Q: What does DD-r²SCANH with spin-orbit coupling give for Ba3SiS5 in Pnma?
A: The calculated VBM–CBM gap is 4.49 eV.

Task: estimate the DFT-r2SCAN result for NaCuTe in P63/mmc.
Answer: calculated VBM–CBM gap 1.09 eV

Q: What does DFT-r2SCAN give for SrGaSbO5 in P-1 (no spin)?
A: The calculated VBM–CBM gap is 3.02 eV.

Q: What does DFT-HSE06 give for YNbO2(TeO3)2 in Cmce?
A: The calculated VBM–CBM gap is 4.01 eV.

Q: What does DFT-HSE06 give for KGd(CO3)2 in P3m1?
A: The calculated VBM–CBM gap is 5.50 eV.

Q: What does DFT-HSE06 give for Pb4Zr3TeO13 in R3m?
A: The calculated VBM–CBM gap is 2.60 eV.

Task: estimate the DFT-r2SCAN result for NaMgSb in P4/nmm.
Answer: calculated VBM–CBM gap 1.50 eV

Q: What does DFT-HSE06 give for LuMoO4Cl in P-1?
A: The calculated VBM–CBM gap is 4.26 eV.